[optPBE-vdW] Hf2Pt9Bi [P4/mmm, tetragonal], neutral Pt vacancy (site 1 of 4), 24-atom cell: DOS near EF (about ±0.4 eV) = 0.439 states/eV per atom
[optB88-vdW] SnPtSe4 [P-3m1], neutral Sn vacancy, 24-atom cell: DOS near EF (about ±0.4 eV) = 0.315 states/eV per atom